DFT results

Within r²SCAN, Si2PN3 (P21) is found to have a volume of 10.8 Å³ per atom. MgSc2Ir (P4/mmm) (+0.5% biaxial strain in the (110) plane) was studied in MS2, where its calculated band gap equals 0.00 eV. SrTa₂P₂O₁₁ (Cm) was studied in PET-MAD-S 1.6 (machine-learned potential) (remark: without LO-TO splitting), where its top optical phonon equals 1158 cm⁻¹. Ni₅Sn (Cmmm) was studied in OFR2, where its density of states within about 0.2 eV of the Fermi level equals 1.412 states/eV per atom.